Q: What does transition-state theory on rev-vdW-DF2//r2SCAN+rVV10 give for the reaction O-[C3H9Si]* + Ru(EtCp)2 → O-Ru(EtCp)* + [C3H9Si]EtCp (Ru(EtCp)2 = bis(ethylcyclopentadienyl)ruthenium) at a full inhibitor layer of (dimethylamino)trimethylsilane (bound by SiMe3(NMe2) + H* → SiC3H9* + C2H7N; 2.5 per nm²), less one molecule per cell, on disordered RuO2 layer on Ru(0001), with 3.8 OH per nm² (a model of ruthenium's native oxide) (1.57 nm² cell, gas at 10 Pa) (remark: not checked against measurements; a structure isn't fully relaxed; from a constrained structure, not a true saddle; its electronic state is in doubt; one patch of a glass that a learned potential made; other bonds change too; the final products' energy is unknown; with estimated vibrations)?
A: The log10 of the net rate per site in s⁻¹, ignoring competing reactions (150 °C) is -36.5, the log10 of the net rate per site in s⁻¹, ignoring competing reactions (250 °C) is -29.9 and the log10 of the net rate per site in s⁻¹, ignoring competing reactions (350 °C) is -25.4.

Task: estimate the PBE0-D3(BJ)/SMD//B3LYP-D4 with 12 explicit outer waters result for the aqueous half-reaction [Sn(C2O4)(OH)4]²⁻ + 2 H⁺ + 2 e⁻ ⇌ [Sn(C2O4)(OH)2]²⁻ + 2 H2O (ligand, in any protonation state: oxalate) (remark: the method's mean absolute error on like measurements is 0.19 V).
Answer: standard reduction potential vs SHE 0.06 V

Task: estimate the r2SCAN + SOC result for cubic BaOs$_4$Sb$_{12}$ in Im$\bar{3}$ (r2SCAN-relaxed structure).
Answer: ballistic conductance per area (across the (001) plane) 0.185 ×10¹⁵ S/m², ballistic conductance per area (across the (110) plane) 0.193 ×10¹⁵ S/m² and ballistic conductance per area (across the (111) plane) 0.198 ×10¹⁵ S/m²

Task: estimate the r2SCAN+rVV10 result for polar orthorhombic (Pca21) HfO2 with Gd on 6.25% of the cation sites, Sc on 6.25% of the cation sites and compensating vacancies on 3.12% of the O sites (stress-free, one quasi-random Hf28Gd2Sc2O62 cell, uniform polarization reversal with oxygen crossing the cation planes, through Pbcm) (remark: not checked against measurements).
Answer: switching barrier 161.2 meV per formula unit, energy of the reversed state relative to the start, with the dopants left in place -1.7 meV per formula unit and spontaneous polarization (half the charge switched along c) 69.3 μC/cm²

Task: estimate the CCSD(T)//ωB97X-D3(BJ) result for the dissociation of gaseous (AlF$_3$)2 into its monomers (remark: not checked against measurements).
Answer: bond dissociation energy at 0 K 2.13 eV

Q: What does LAK on r2SCAN geometries give for an O atom (bonded to 2 In and 2 Zn; 2.71 Å from the defect) at interstitial H (charge -1; as a hydroxyl; nearest metals Zn at 2.3 Å, Zn at 2.4 Å, Zn at 2.4 Å, Zn at 2.5 Å and In at 2.8 Å) in a-InZnO (In:Zn = 1:5) (remark: such values missed their lab check; a learned potential made the glass; it may ionize in a larger cell; metals trap two of the electrons, and in HSE06 such forms are almost never as stable as charge +1)?
A: The quadrupole coupling C_Q of ¹⁷O is -1.73 MHz.

Q: What does HSE06 hybrid DFT give for the Vac$_{In}$ defect in cubic indium monophosphide in F$\bar{4}$3m (ground-state structure at each charge state q)?
A: The transition level above valence band (-2/-3) is 0.93 eV, the pressure coefficient of the transition level's height above the valence band (-2/-3) is -24 meV/GPa and the pressure coefficient of the transition level's depth below the conduction band (-2/-3) is 113 meV/GPa.

Q: What does r2SCAN meta-GGA give for Pca2₁ HfO$_2$ with Lu on 6.25% and Nb on 6.25% of the cation sites (cell and ions relaxed to zero stress, single Hf$_{28}$Lu$_2$Nb$_2$O$_{64}$ SQS cell, single-domain state, 1 along the long axis, 3 along P measured from the fluorite phase) (remark: not checked against measurements)?
A: The piezoelectric constant e33 is -1.29 C/m², the piezoelectric constant e31 is -2.01 C/m², the piezoelectric constant e32 is -1.52 C/m², the piezoelectric constant e15 is -0.31 C/m² and the piezoelectric constant e24 is 0.68 C/m².

Task: estimate the r2SCAN with semicore states result for an O atom (bonded to 2 Ga and 1 Zn at 1.82 to 1.98 Å) in amorphous InGaZnO4 of low density (5.24 g/cm³) (defect-free, quenched sample 3) (remark: such values missed their lab check; a learned potential made the glass).
Answer: quadrupole coupling C_Q of ¹⁷O 4.71 MHz

Q: What does rev-vdW-DF2 give for the band of the Si-Si stretch of SiH2 bonded to two Si (mixed with the motion of the slab's own bonds; the higher in wavenumber of 2 such; one mode per cell) at the reacting site before the step SiH2* → Si* + H2(g) (bridging the two atoms of one dimer (Si and Si)) on otherwise adsorbate-free Si(001)(2×1) (slab model with a cell area of 2.4 nm²)?
A: The mean length of the stretching bonds is 2.337 Å.

Q: What does r2SCAN ΔSCF give for the O$_{As}$ defect in cubic aluminium arsenide (charge -1, atom: As with 4 Al at 2.45 to 2.86 Å, 3.4 Å from the defect) (remark: such values missed their lab check)?
A: The core-level As 3d binding-energy shift (relative to the perfect crystal) is -0.61 eV, the initial-state part of the As 3d shift (relative to the perfect crystal) is -0.51 eV and the final-state (screening) part of the As 3d shift (relative to the perfect crystal) is -0.10 eV.

Task: estimate the LAK on r2SCAN geometries result for an O atom (bonded to 2 In and 2 Zn at 2.05 to 2.13 Å) in amorphous In-Zn oxide (In:Zn = 2:1) (defect-free, quenched sample 1) (remark: such values missed their lab check; a learned potential made the glass; the sign means little, as η is near 1).
Answer: quadrupole coupling C_Q of ¹⁷O 2.53 MHz

Q: What does HSE06 ΔSCF give for an N atom (bonded to 4 Ga at 1.90 to 2.05 Å; 5.2 Å from the defect's centre; 0.8 Å into the GaN from the interface at the N face (000-1) of GaN) at an N vacancy (charge +1; 5.9 Å into the GaN from the interface at the N face (000-1) of GaN) in a stack of SiO2 on the polar faces of GaN (remark: atoms' shifts narrowly missed their lab check; one small model of the interface)?
A: The core-level N 1s binding-energy shift (relative to the mean line inside the GaN without the defect) is 0.20 eV.

Q: What does HSE06 hybrid DFT give for H interstitial in amorphous In-Ga-O (In:Ga = 2:1) (mean over 3 sites with 1 Ga around the site, Fermi level at the conduction band minimum, against ½H2) (remark: a learned potential made the glass; not checked against measurements)?
A: The formation energy (charge -1, counting only the hydride at -1) is 1.30 eV.

Q: What does DD-PBE0 on r2SCAN+rVV10 geometries give for an anatase cell of 8 TiO$_2$ units in which aluminum replaces 2 of the titanium atoms and fluorine replaces 2 of the oxygen atoms (lowest-energy config. found, stress σ = 0, s.g. P2221) (remark: not checked against measurements)?
A: The calculated band gap is 3.84 eV.

Task: estimate the r2SCAN meta-GGA result for a free-standing [100] nanowire (d = 1.05 nm) of cubic nickel disilicide (NiSi$_2$) in Fm$\bar{3}$m (Ni$_{12}$Si$_{24}$ per period, 36 atoms in total).
Answer: mean change in bond length on relaxing from the ideal cut -1.3 % and largest distance between nuclei across the wire 9.8 Å